First-principles data

Calculations on Sr$_{2}$SnS$_{3}$ (strontium tin sulfide) (#15) with r2SCAN+rVV10 yield a density ρ of 4.06 g cm⁻³.

With DFT-r2SCAN, we obtain for CsV$_{2}$O$_{4}$(IO$_{3}$)$_{3}$ (#46) a density ρ of 4.61 g cm⁻³.